When the recoil ejection of Al from the surface of bare Al(100) slab (kick 50° from the outward normal at a random open azimuth to the Al atom, which has 8 Al-Al bonds to the surface and is outermost, 1.27 nm² cell at 0 K) is calculated with r2SCAN molecular dynamics (remark: not checked against measurements), the outward kinetic energy of the emitted aluminum atom far from the surface, estimated for a recoil of 7.923 eV is 0.10 eV, the outward kinetic energy of the emitted aluminum atom far from the surface, estimated for a recoil of 8.405 eV is 0.33 eV and the outward kinetic energy of the emitted aluminum atom far from the surface, estimated for a recoil of 9.612 eV is 0.93 eV.